Simulation summary

rhombohedral GdCr$_3$B$_4$O$_{12}$ (space group R32, No. 155)
functional: r2SCAN meta-GGA
formation energy from the elements: -2.71 eV per atom

KNO2 (space group Cm)
functional: HSE06 hybrid DFT
calculated smallest valence-to-conduction band separation at the same k-point: 4.47 eV

tetragonal Sc$_2$TiN$_3$ (scandium titanium nitride) (space group I4/mmm, No. 139)
functional: r2SCAN meta-GGA
formation energy from the elements: -2.09 eV per atom

rhombohedral InZnAsSe (space group R3m, No. 160)
functional: r2SCAN+rVV10
net spin moment: 0.00 μ_B/atom

orthorhombic ZrSnTe$_4$ (zirconium tin telluride) (space group Cmc2$_1$, No. 36)
functional: r2SCAN+rVV10
aa component of the lattice thermal conductivity tensor at room temperature (BTE with r2SCAN force constants): 5.95 W m-1 K-1
phonon thermal conductivity along b at room temperature from r²SCAN Boltzmann transport calculations: 0.83 W m-1 K-1
κ$_{ph}$ ∥ c (300 K, BTE, r2SCAN): 2.00 W m-1 K-1
thermal-conductivity-weighted median phonon mean free path at room temperature from r2SCAN BTE calculations: 45.5 nm
average LTC at room temperature excluding isotope scattering, from r2SCAN Boltzmann transport calculations: 2.96 W m-1 K-1
Γ$_{4ph}$/Γ$_{total}$ of heat-carrying phonons at room temperature (r2SCAN, BTE): 5.0 %

zinc-blende AlP (space group F-43m, No. 216), start: r²SCAN
functional: GW (G0W0 from r2SCAN)
calculated E$_{gap}$: 2.65 eV
measured: band gap = 2.45 eV (300 K)

Sm4PdO7 (space group P-1)
functional: r2SCAN meta-GGA
aa component of the lattice thermal conductivity tensor at room temperature (BTE with r2SCAN force constants): 4.14 W m-1 K-1
phonon thermal conductivity along b at room temperature from r²SCAN Boltzmann transport calculations: 3.53 W m-1 K-1
κ$_{ph}$ ∥ c (300 K, BTE, r2SCAN): 4.15 W m-1 K-1
thermal-conductivity-weighted median phonon mean free path at room temperature from r2SCAN BTE calculations: 60.2 nm
average LTC at room temperature excluding isotope scattering, from r2SCAN Boltzmann transport calculations: 3.99 W m-1 K-1
Γ$_{4ph}$/Γ$_{total}$ of heat-carrying phonons at room temperature (r2SCAN, BTE): 6.9 %

Cu5V2O10 (space group P21/c)
functional: r2SCAN+U with independent particles and r2SCAN+U's gap, at long wavelengths
static birefringence Δn (IPA): 0.153
zero-frequency IPA refractive index n(0): 2.66

tetragonal HgAg$_2$GeTe$_4$ (space group I-4, No. 82), temperature: 300
functional: HSE06 hybrid DFT
lattice thermal conductivity along the c axis at room temperature (BTE, HSE06): 0.77 W m-1 K-1

monoclinic MoCrLaCaO$_6$ (space group Pc, No. 7)
functional: r2SCAN meta-GGA
modulus of rigidity (G): 82 GPa
E-modulus: 214 GPa

Sr2O(CN2) (space group Ibam)
functional: rev-vdW-DF2
volume per atom: 16.2 Å³/atom

monoclinic KPt$_4$O$_8$ (potassium platinum oxide) (space group C2/m, No. 12)
functional: HSE06 hybrid DFT
volume per atom: 16.9 Å³/atom

hexagonal Ba-Cu-Bi compound BaCuBi (space group P6$_3$/mmc, No. 194)
functional: r2SCAN+rVV10
calculated E$_{gap}$: 0.00 eV

orthorhombic UMoC$_2$ (uranium molybdenum carbide) (space group Pnma, No. 62)
functional: r2SCAN meta-GGA
calculated E$_{gap}$: 0.00 eV

pyrite-type MgTe$_2$, temperature: 300
functional: Boltzmann equation in PET-MAD, on a structure that the potential relaxed and DFT didn't
proportion of lattice thermal conductivity due to interband phonon tunnelling at room temperature (Boltzmann transport, machine-learned interatomic potential): 2.00 %
4ph share of the total scattering rate of heat-carrying phonons at room temperature (phonon BTE with an ML potential): 20.0 %
phonon mean free path at 50% cumulative lattice thermal conductivity at room temperature (BTE, machine-learning potential): 41.8 nm
κ$_L$ along a at room temperature (MLIP, BTE): 4.76 W m-1 K-1
MLIP-BTE κ$_l$ ∥ b at room temperature: 4.76 W m-1 K-1
c-axis phonon thermal conductivity κ$_{ph}$ at room temperature (Boltzmann transport equation, MLFF): 4.76 W m-1 K-1

monoclinic Li$_2$MgTiO$_4$ (lithium magnesium titanium oxide) (space group C2, No. 5)
functional: r2SCAN meta-GGA
electronic contribution to the dielectric constant from r2SCAN: 4.32